WMo₂ (space group P3̄m1), tungsten-site chromium (Cr_W), Cr doping level: 25% / LDA (VWN) / average DOS within approximately ±0.4 eV of the Fermi level 0.695 states/eV per atom